When a ferroelectric Pca2_1 Hf0.5Zr0.5O2(001) film sandwiched between Ti-terminated TiN(111) electrodes under short-circuit conditions (8 cation planes thick, ordered alloy, rock-salt TiN strained to fit the film, abrupt single-domain model, polarization counted from cubic fluorite, with La in place of all the outermost cations and 1/2 O removed for each outermost cation at its top interface, at the bottom electrode) is calculated with PBEsol with a finer k-mesh on r2SCAN+rVV10 geometries (remark: the same calculation in r2SCAN+rVV10 missed its lab check; sensitive to spin; includes any change in the interface's bonding), the change in electron barrier height on polarisation reversal (pointing away from the electrode minus towards it) is 0.48 eV.
We ran PBEsol ΔSCF on HSE06 geometries on a Hf atom (bonded to 6 O at 1.98 to 2.22 Å; 2.0 Å from the defect's centre; at the interface) at an O vacancy with added 2 H (charge +4; 1.0 Å into the amorphous HfO2 from the interface) in a stack of amorphous HfO2 on amorphous InGa3Zn2O8 (remark: atoms' shifts narrowly missed their lab check; one small model of the interface; includes a wider rearrangement of the stack; the passivant doesn't stay bonded at the defect; the frozen core made Hf's shifts 21% too large in test molecules) and found that its Hf 4f CLS vs. the same atom with the defect absent is 0.88 eV, its Hf 4f chemical shift due to initial-state effects, relative to the same atom in the defect-free system is 0.81 eV and its core-hole screening contribution to the Hf 4f shift with respect to the same atom in the absence of the defect is 0.07 eV.
We ran DD-r2SCAN on the fluorine-vacancy pair (F_O–V_O) in alpha-quartz silicon(IV) oxide (space group P3_221) (net spin 0 μB at charge +3 and 1 μB at charge +2, in a metastable form at charge +3) (remark: one charge is never the lowest (negative U); the pair isn't bound at some charges; an unsure charge correction; one vibration describes it poorly; such values missed their lab check) and found that its Huang–Rhys factor S for relaxation in charge state +3 from the geometry of charge state +2 is 90, its effective phonon energy at charge +3, +3/+2 configuration coordinate is 26 meV, its Huang–Rhys factor S for relaxation in charge state +2 from the geometry of charge state +3 is 84 and its effective phonon energy at charge +2, +3/+2 configuration coordinate is 38 meV.
We ran r2SCAN meta-GGA on Zn on Hf's site in HfSiO4 (space group I41/amd) (net spin 1 μB at charge -1 and 0 μB at charge -2) (remark: one charge is never the lowest (negative U); less sure for a partly filled level; from an extrapolated curve; such values missed their lab check) and found that its Franck–Condon shift dFC in charge state -1, from the geometry of charge state -2 is 0.42 eV and its Huang–Rhys factor S for relaxation in charge state -1 from the geometry of charge state -2 is 8.6.